{"compound": "adsorbed Sn monomer at a type-B step (triangular microfacet) on Ir(111)", "method": "DFT-PBEsol", "E(step foot) − E(terrace) [eV]": -0.820}